DFT results

- tetragonal AgGaSc₂ [P4/mmm]: LDA near-Fermi-level density of states (DOS, window half-width ≈ 0.4 eV) 0.801 states/eV per atom
- Fe3Pd2 [P4/mmm]: PBEsol compression modulus 203 GPa
- monoclinic MnO₈V₃Zn₂ [C2/m]: HSE06 near-Fermi-level density of states (DOS, window half-width ≈ 0.4 eV) 0.007 states/eV per atom, max. atomic spin moment ms 3.567 μB
- orthorhombic Ba₅Ga₂In [Fmmm], Zn_Ga, 1/8 substitution: HSE12s near-Fermi-level density of states (DOS, window half-width ≈ 0.4 eV) 0.974 states/eV per atom
- triclinic potassium trichloride (KCl₃) [P1̄], S_Cl (4-fold site), 1/24 substitution: r²SCAN substitution energy E_sub 1.18 eV
- hexagonal IrSnZr [P6̄2c], Ga_Sn, 1/12 substitution: SevenNet-0 (machine-learned potential) substitution energy E_sub -0.32 eV
- TiCrIr6 [P-6m2], Au substituting for Ir (site 2 of 2), 1 in 18: HSE06 substitution energy E_sub 1.64 eV
- orthorhombic Mo₂S₈TiW [Pmm2]: vdW-DF-cx near-Fermi-level density of states (DOS, window half-width ≈ 0.4 eV) 0.313 states/eV per atom